Calculated properties

crystal; space group; case; theory; remark; top zone-centre optical mode [cm-1]; experiment
Ge6SSeTe4; Cm, No. 8; -; PBEsol; without LO-TO splitting; 263; -
Li2SnS2Se; Cmc21, No. 36; -; PET-OMAD-S+D3(BJ) (machine-learned potential); without LO-TO splitting; 424; -
rock-salt TlCl; Fm-3m; -; MS2; without LO-TO splitting; 74; TlCl (CsCl type, Pm-3m): zone-centre TO phonon = 63.7 cm⁻¹
Y2Cu2O5; P42/m, No. 84; -; PBEsol; without LO-TO splitting; 597; -
CrMnCo4Al2; R-3m, No. 166; -; PET-OMat-S (machine-learned potential); without LO-TO splitting; 350; -
LiHfIrGe; F-43m; -; HSE06; without LO-TO splitting; 403; -
Sc4Al2O; I4/mmm, No. 139; -; MACE-MPA-0 (machine-learned potential); without LO-TO splitting; 470; -
Sc4AuNi2Zn; R-3m, No. 166; -; PBEsol; without LO-TO splitting; 248; -
SrPdF6; R-3, No. 148; -; PBEsol; without LO-TO splitting; 588; -
NbPt5Zn2; I4/mmm, No. 139; -; PET-OMAD-S (machine-learned potential); without LO-TO splitting; 218; -
HfTi2CrC4; C2/m; -; PBEsol; without LO-TO splitting; 738; -
Cd4HgZnSe6; P3m1, No. 156; -; r2SCAN; without LO-TO splitting; 222; -
TiCrPd4; C2/m, No. 12; -; r2SCAN; "not the ground state; doubtful; without LO-TO splitting"; 243; -
Ca2PdAu3In2; P3m1, No. 156; -; MACE-MPA-0 (machine-learned potential); without LO-TO splitting; 171; -
C15 uranium dialuminide; -; uniaxial [001] strain of +0.8%; PET-OMat-S (machine-learned potential); without LO-TO splitting; 420; -
Po; P3221; -; PET-MAD-S 1.6 (machine-learned potential); without LO-TO splitting; 82; -